Calculated properties

Within HISS, CaTiH4 (R-3m) is found to have a calculated band gap of 0.00 eV. monoclinic Al4GaInP2Sb4 (No. 8) was studied in mTASK, where its calculated band gap equals 0.95 eV. tetragonal HfSbV (No. 139) was studied in HSE06 hybrid DFT, where its calculated band gap equals 0.00 eV. triclinic GaHg2NaS4 (No. 1) was studied in GW (G0W0 from HSE06), where its calculated band gap equals 1.87 eV. Within HSE06 hybrid DFT, orthorhombic TaW7 (No. 71) is found to have a calculated band gap of 0.00 eV. monoclinic SeTeZn2 (No. 8) was studied in MGGAC, where its calculated band gap equals 1.73 eV. As measured, ZnSe0.5Te0.5 (alloy, F-43m) has a band gap of 2.3 eV. COSe (R3m) (at 4 GPa) was studied in TASK, where its calculated band gap equals 4.38 eV. orthorhombic Al2CuIr (No. 67) was studied in HSEsol, where its calculated band gap equals 0.00 eV. Sr3Lu4O9 (R3) was studied in DFT (PBEsol), where its calculated band gap equals 3.23 eV. Within DFT (PBEsol), tetragonal AsAu5Ni (No. 123) is found to have a calculated band gap of 0.00 eV. Within HSE12s, cubic IrMo3N (No. 221) is found to have a calculated band gap of 0.00 eV. MnCoNi2 (C2/m) was studied in DFT-LDA, where its calculated band gap equals 0.00 eV.